First-principles data

ordered Mg₂PdGa₀.₅Al₀.₅(112̄0) surface (P6̄m2), slab thickness = 10.9 Å by LDA (remark: doubtful: it includes the strain energy of another functional's geometry) => specific surface energy 1.3 J/m^2
Ru₃CuAl₂ intermetallic (P3̄m1), (101̄0) facet, slab thickness = 14.5 Å by BEEF-vdW (remark: doubtful: it includes the strain energy of another functional's geometry) => specific surface energy 2.3 J/m^2
MgHfPtPd intermetallic (F4̄3m), (110) facet, slab thickness = 9.1 Å by r2SCAN+SOC (remark: doubtful: it includes the strain energy of another functional's geometry) => specific surface energy 1.5 J/m^2
Sr2Mg6Zn3 (P-62m), (10-10) surface, 14.7 Å film by PBEsol => specific surface energy 0.7 J/m^2
Fe₈Pt intermetallic (I4/mmm), (100) facet, slab thickness = 8.6 Å by vdW-DF2 (remark: doubtful: it includes the strain energy of another functional's geometry) => specific surface energy 1.8 J/m^2
Ca₂Ag intermetallic (I4/mmm), (100) facet, slab thickness = 5.5 Å by r2SCAN+SOC (remark: doubtful: it includes the strain energy of another functional's geometry) => specific surface energy 0.8 J/m^2
rhodium platinum germanide (RhPtGe) (F4̄3m), (110) facet, slab thickness = 6.1 Å by r2SCAN+SOC => specific surface energy 1.7 J/m^2
potassium thallium bromide (KTl₂Br₃) (Immm), (010) facet, slab thickness = 16.4 Å by r2SCAN+SOC (remark: doubtful: it includes the strain energy of another functional's geometry) => specific surface energy 0.1 J/m^2
Mg2Ga (P-62m), (10-10) surface, 13.4 Å film by HSE06 (remark: doubtful: it includes the strain energy of another functional's geometry) => specific surface energy 0.8 J/m^2
ordered Mg₀.₅Cd₀.₅Te(112̄0) surface (R3m), slab thickness = 4.6 Å by mBEEF (remark: doubtful: it includes the strain energy of another functional's geometry) => specific surface energy 0.2 J/m^2
V₂Sn intermetallic (I4/mmm), (101) facet, slab thickness = 6.1 Å by LDA (remark: doubtful: it includes the strain energy of another functional's geometry) => specific surface energy 2.2 J/m^2
Mg₂Hf₂Ti intermetallic (I4/mmm), (110) facet, slab thickness = 4.2 Å by HSE06 (remark: doubtful: it includes the strain energy of another functional's geometry) => specific surface energy 1.4 J/m^2
Fe₃Co₃Ni intermetallic (I4mm), (110) facet, slab thickness = 3.5 Å by EAM (force field) => specific surface energy 1.9 J/m^2
cadmium mercury sulfide (CdHg₂S₃) (I4̄m2), (100) facet, slab thickness = 4.1 Å by optB88-vdW (remark: doubtful: it includes the strain energy of another functional's geometry) => specific surface energy 0.4 J/m^2
nickel silicide (Ni₂Si) (P6̄2m), (101̄0) facet, slab thickness = 16.6 Å by HSE06 (remark: doubtful: it includes the strain energy of another functional's geometry) => specific surface energy 2.3 J/m^2
Ir₃Co intermetallic (I4/mmm), (100) facet, slab thickness = 3.7 Å by HSE06 (remark: doubtful: it includes the strain energy of another functional's geometry) => specific surface energy 2.8 J/m^2